{"formula": "monoclinic CaPb2S3", "sg": "C2/m, No. 12", "xc": "HSE06 with spin-orbit coupling", "calculated bandgap [eV]": 1.58}
{"formula": "tetragonal BaCuO2", "sg": "P42/mmc, No. 131", "xc": "r²SCANh", "calculated bandgap [eV]": 1.48}
{"formula": "rhombohedral CaBi2S4", "sg": "R-3m, No. 166", "xc": "DD-RSH-CAM with spin-orbit coupling", "calculated bandgap [eV]": 1.31}
{"formula": "monoclinic Fe7Co12Si5", "sg": "C2/m, No. 12", "xc": "r²SCAN", "calculated bandgap [eV]": 0.00}
{"formula": "hexagonal Hf2GeSb", "sg": "P63/mmc, No. 194", "xc": "r²SCAN", "calculated bandgap [eV]": 0.00}
{"formula": "orthorhombic KAg2SbS4", "sg": "I222, No. 23", "xc": "r²SCAN+rVV10", "calculated bandgap [eV]": 0.53}
{"formula": "rhombohedral K3Ag3Bi2", "sg": "R-3m, No. 166", "xc": "HSE06", "calculated bandgap [eV]": 1.53}
{"formula": "cubic LiBaZnInF6", "sg": "F-43m, No. 216", "xc": "HSE06", "calculated bandgap [eV]": 4.68}
{"formula": "Ag5Fe4Ga3Se12", "sg": "C2", "xc": "r²SCAN", "calculated bandgap [eV]": 0.16}
{"formula": "cubic InGa3Sb4", "sg": "P-43m, No. 215", "xc": "HSE06", "calculated bandgap [eV]": 0.52, "expt.": "Ga0.75In0.25Sb (alloy, F-43m): band gap = 0.5 eV (polycrystal, 300 K, electrical and optical)"}
{"formula": "rhombohedral AgCuReCl6", "sg": "R3, No. 146", "xc": "HSE06", "calculated bandgap [eV]": 2.30}
{"formula": "ZnAl31As31Po", "sg": "R3m", "xc": "r²SCANh", "calculated bandgap [eV]": 2.01}
{"formula": "cubic Na3OCl", "sg": "Pm-3m, No. 221", "xc": "GW (G0W0@r²SCAN)", "calculated bandgap [eV]": 4.81}
{"formula": "orthorhombic Be2GaGeSiN5", "sg": "C222, No. 21", "xc": "DD-RSH-CAM with spin-orbit coupling", "calculated bandgap [eV]": 5.35}
{"formula": "Ba2Sr3CaMg2Si4O16", "sg": "P3m1", "xc": "HSE06", "calculated bandgap [eV]": 6.72}
{"formula": "Dy2O3", "sg": "Ia-3", "xc": "DD-RSH-CAM", "remark": "4f levels left out", "calculated bandgap [eV]": 6.89, "expt.": "band gap = 4.9 eV"}
{"formula": "Cs2Ta(O2)ClF4", "sg": "Cmc21", "xc": "HSE06", "calculated bandgap [eV]": 5.20}
{"formula": "Tl2Sn2O7", "sg": "Fd-3m", "xc": "HSEsol", "calculated bandgap [eV]": 0.75}
{"formula": "trigonal CsCaGeTe3", "sg": "P-31m, No. 162", "xc": "HSE06", "calculated bandgap [eV]": 2.31}
{"formula": "trigonal Y7As3Se6", "sg": "P-31m, No. 162", "xc": "r²SCAN", "calculated bandgap [eV]": 0.71}
{"formula": "trigonal Rb4Sc3Sb3Se8", "sg": "P-3m1, No. 164", "xc": "HSE06", "calculated bandgap [eV]": 0.94}
{"formula": "monoclinic Ba6SnO2", "sg": "C2/m, No. 12", "xc": "r²SCAN+rVV10", "calculated bandgap [eV]": 0.00}
{"formula": "cubic RaH2", "sg": "Fm-3m, No. 225", "xc": "HSE06", "calculated bandgap [eV]": 2.52}
{"formula": "Li3Ga3SiTe4Se4", "sg": "P2", "xc": "r²SCAN+rVV10", "calculated bandgap [eV]": 2.25}